DFT results

YScAl$_2$N$_4$ (#160)
functional: mBJ
harmonic average of the effective mass of holes over crystal directions: 0.504 m₀

IrRh2Al4 (Cmmm)
functional: rev-vdW-DF2
electronic DOS in a window of about ±0.2 eV centered on the Fermi energy: 0.383 states/eV per atom

Zn$_2$Si (#225)
functional: HISS
remark: without LO-TO splitting
maximum zone-center phonon frequency (no LO-TO splitting): 237 cm^-1

Cu$_2$HgSiS$_2$Se$_2$ (#42)
functional: HSE06
calculated direct gap E$_g$,dir: 1.351 eV
harmonic average of the effective mass of holes over crystal directions: 0.383 m₀

RbTaOBr$_4$ (#5)
functional: SevenNet-l3i5+D3(BJ) (machine-learned potential)
Voigt–Reuss–Hill shear modulus: 10.91 GPa
Hill Young's modulus E$_H$: 27.17 GPa
Voigt-Reuss-Hill Poisson ratio ν$_{VRH}$: 0.245

NaCu$_2$AsTe$_4$ (#121)
functional: PET-OMat-S (machine-learned potential)
formation energy: -0.15 eV per atom

Cd2Sn2PAs3 (C2)
functional: PBEsol
cell length a: 13.30 angstrom
lattice constant b: 6.066 angstrom
unit-cell edge length c: 6.032 angstrom
density ρ: 5.483 g/cm^3
mean nearest-neighbour distance: 2.570 angstrom
∠(a, c) of the conventional cell: 116.7 deg

YRhC$_2$ (#38), ε_[010] = +2%, uniaxial
functional: HSE06
calculated bandgap energy: 0.00 eV